Calculated properties

| Compound | Space group | Functional | Remark | ω_max(Γ) [1/cm] |
|---|---|---|---|---|
| InGeTe2 | R-3m | PBEsol | without LO-TO splitting | 147 |